Calculated properties

We ran DFT-r2SCAN on Co5Rh6Si (cobalt rhodium silicide) [P4/mmm, no. 123] and found that its E_f is -0.15 eV atom⁻¹.
We ran DFT-r2SCAN on Ga2Al4O9 (gallium aluminum oxide) [C2/m, no. 12] and found that its decomposition energy (negative if stable) is 9 meV per atom.
When YFe2O5 (yttrium iron oxide) [P-1, no. 2] is calculated with r2SCAN+U, the energy to create one oxygen vacancy on a crystal facet is -0.11 eV.
When Ni7FeO8 (nickel iron oxide) [Fm-3m, no. 225] is calculated with r2SCANh, the E_f is -1.47 eV atom⁻¹.
When Na2PaI6 (sodium protactinium iodide) [Pnnm, no. 58] is calculated with r2SCAN+rVV10, the volume is 40.4 A^3/atom.
We ran DFT-HSE06 on Sr6Cd2As2Te5 [R-3m, no. 166] and found that its calculated bandgap energy is 1.13 eV.
We ran DFT-r2SCAN on MnGe [P213] and found that its mass per unit volume is 7.40 g/cm3, its decomposition energy (negative if stable) is 88 meV per atom, its cohesive energy per atom is 3.62 eV atom⁻¹ and its electronic DOS g(EF) is 0.41 per eV per atom.
We ran DFT-r2SCAN on WC-type VN [P-6m2] and found that its mass per unit volume is 6.35 g/cm3, its decomposition energy (negative if stable) is -187 meV per atom, its cohesive energy per atom is 6.07 eV atom⁻¹ and its electronic DOS g(EF) is 0.10 per eV per atom. In the lab, VN (NaCl type, Fm-3m) shows a cohesive energy of 6.24 eV per atom. In the lab, VN (cubic, Fm-3m) shows a density of 6.08 g/cm³ (theoretical density).
When the Li-Ta-Ru compound LiTa3Ru4 [I4/mmm, no. 139] is calculated with DFT-r2SCAN, the G is 120 GPa and the Young's modulus is 309 GPa.
We ran DFT-r2SCAN on the (03-2) surface of ZnGa5TiN7 [P1] (remark: may be polar) and found that its surface energy is 2.00 J/m^2.
When the (10-10) facet of Sc-Ag-Pb compound Sc5AgPb3 [P63/mcm, no. 193] is calculated with DFT-r2SCAN, the work function φ is 4.06 eV.
When clinoenstatite-type MgGeO3 is calculated with DFT-r2SCAN, the compression modulus is 127 GPa. In experiments on it, the bulk modulus is 127 GPa (high-clinoenstatite, powder, 298 K, Birch-Murnaghan fit with K' fixed at 4, high-pressure XRD).
We ran DFT-r2SCAN on RbAgCuVS4 [Ama2] and found that its volume is 24.9 A^3/atom.
When La2SbF3 [P-3m1, no. 164] is calculated with r2SCAN+rVV10, the G is 32 GPa and the Young's modulus is 87 GPa.
We ran DFT-r2SCAN on ScHfSi4 (scandium hafnium silicide) [Amm2, no. 38] and found that its mass per unit volume is 5.64 g/cm3, its decomposition energy (negative if stable) is 22 meV per atom, its cohesive energy per atom is 5.40 eV atom⁻¹ and its electronic DOS g(EF) is 0.25 per eV per atom.
When Ba2AgAs (barium silver arsenide) [Fm-3m, no. 225] is calculated with r2SCAN+rVV10, the calculated bandgap energy is 0.43 eV.
We ran DFT-r2SCAN on the (2 1 1) facet of Y-Fe-Pt compound YFe4Pt2 [P42/mnm, no. 136] and found that its work function φ is 4.05 eV.
When AlSi3AsSe6 [R3m, no. 160] is calculated with r2SCAN+rVV10, the volume is 27.1 A^3/atom.
When BiInSn2O8 (bismuth indium tin oxide) [Immm, no. 71] is calculated with DFT-r2SCAN, the mass per unit volume is 7.49 g/cm3, the decomposition energy (negative if stable) is 34 meV per atom and the cohesive energy per atom is 4.40 eV atom⁻¹.
When Zn29GeTe24S6 [C2, no. 5] is calculated with HSEsol, the total magnetic moment per atom is 0.00 μB/atom.
When the (1 0 2) BaRhPdInPb surface [P4/nmm, no. 129] is calculated with DFT-r2SCAN, the work function φ is 3.66 eV.
When ordered GaSb0.5As0.5 [Pmc21, no. 26] is calculated with r2SCAN+rVV10, the E_f is -0.29 eV atom⁻¹.
When YSi (yttrium silicide) [Cmcm, no. 63] is calculated with r2SCAN+rVV10, the G is 58 GPa and the Young's modulus is 142 GPa.
When the (1 1 1) facet of La-Tl compound LaTl7 [Fm-3m, no. 225] (slab: large) is calculated with RPBE (remark: relaxed again to a volume 9% larger than its try's), the H adsorption energy (RPBE) is 0.25 eV, the CO adsorption energy using the revised PBE functional of Hammer, Hansen and Nørskov is -0.56 eV and the RPBE adsorption energy of H relative to that of CO is 0.81 eV.